Calculated properties

We ran B2GP-PLYP-D3(BJ)//ωB97X-D3(BJ) on the gas-phase ion-pair formation e⁻ + TiF4(NCMe) → TiF4⁻ + MeCN⁺ + e⁻ (NCMe: acetonitrile) (remark: not checked against measurements) and found that its thermochemical threshold E_th(0 K) is 10.98 eV.